Calculated properties

formula  symmetry  functional  remark  result
Sc$_3$AsTe$_3$  No. 11  r2SCAN with spin–orbit coupling  The undoped crystal's own electrons and holes change the coefficient by 10 μV/K or more up to 10²⁰ per cm³ at 300 K, up to 10²¹ at 600 K and up to 10²¹ at 900 K, and the second set's often at heavier doping and lower temperature too. Those values, of which some even have their sign reversed, hang on the overlap, and on giving electrons and holes the same relaxation time. r2SCAN can close a real gap  undoped conductivity σ divided by scattering time τ at 300 K 37 ×10¹⁸ per Ω m s; undoped conductivity σ divided by scattering time τ at 600 K 41 ×10¹⁸ per Ω m s; undoped conductivity σ divided by scattering time τ at 900 K 45 ×10¹⁸ per Ω m s
Li$_2$PtH$_2$  No. 71  HSE06 with spin–orbit coupling  -  undoped conductivity σ divided by scattering time τ at 300 K 370 ×10¹⁸ per Ω m s; undoped conductivity σ divided by scattering time τ at 600 K 370 ×10¹⁸ per Ω m s; undoped conductivity σ divided by scattering time τ at 900 K 370 ×10¹⁸ per Ω m s
YBiO$_4$  No. 13  r2SCAN with spin–orbit coupling  The undoped crystal's own electrons and holes change the coefficient by 10 μV/K or more up to 10¹⁸ per cm³ at 900 K, and the second set's often at heavier doping and lower temperature too. Those values hang on the gap, and on giving electrons and holes the same relaxation time. r2SCAN usually makes a gap too narrow. HSE06 gives these bands a gap of 2.20 eV  undoped conductivity σ divided by scattering time τ at 900 K 0.0060 ×10¹⁸ per Ω m s
AlTe  P63/mmc  HSE06 with spin–orbit coupling  -  undoped conductivity σ along lattice vector a divided by scattering time τ at 900 K 0.0017 ×10¹⁸ per Ω m s; σ$_c$/τ (undoped, 900 K) 0.0031 ×10¹⁸ per Ω m s